Calculated properties

r2SCAN+rVV10 gives La$_{8}$P$_{4}$S$_{3}$ (C2/m) a net moment of 0.00 μB per atom. r2SCAN+rVV10 gives La$_{2}$Mg$_{7}$ (P$\bar{3}$m1) a density of 3.18 g/cm³, an energy above competing phases of 36 meV/atom, a cohesive energy of 2.45 eV/atom and a states at Fermi level of 0.34 per eV per atom. r2SCAN meta-GGA predicts that a (10$\bar{1}$)-oriented LaTa$_{3}$O$_{9}$ surface (P2$_{1}$/m) has an adsorption energy of whole H2 in r2SCAN of -0.11 eV. r2SCAN+rVV10 predicts that neutral $\mathrm{Va_{Se}}$ in wurtzite-stannite Cu$_{2}$CdGeSe$_{4}$ has a change of the net moment by a vacancy of 0.00 μB. r2SCAN meta-GGA predicts that a (001)-oriented Cu$_{15}$AgAl$_{4}$ surface (P4/mmm) has a surface energy of 1.37 J/m². rev-vdW-DF2 gives Ta$_{3}$SI$_{3}$Br$_{4}$ (P3m1) a net moment of 0.00 μB per atom. r2SCAN meta-GGA predicts that GaAlN$_{2}$ (P3m1) has a flatness of the equilibrium shape of 1, a share of the equilibrium shape on its main form of face of 41 %, a mean surface energy of the equilibrium shape of 2.39 J/m² and a formation energy of a 5 nm particle of -0.922 eV per atom. a hydrogen-like model (on r2SCAN's band mass) predicts that $\mathrm{Na_{i}}$ in SnGeO$_{4}$ (Cmmm) (remark: a hydrogen-like estimate) has a defect's donor level, below the conduction-band bottom of 0.02 eV and a defect's deepest level, from the nearer band edge of 0.02 eV.